DFT results

| Formula | Symmetry | System | Theory | Result |
|---|---|---|---|---|
| CdTiBr$_5$Cl | - | ultrathin sheet | AM05 | ionisation energy 6.97 eV |
| Mg$_4$SnSiO$_8$ | P2/m, No. 10 | $\mathrm{Vac_{Mg}}$ (q = 0) (5-fold site), 28-site supercell | GGA-PBE | mean outward NN displacement Δr around the defect 0.160 Å; maximum atomic displacement in the host lattice 0.480 Å |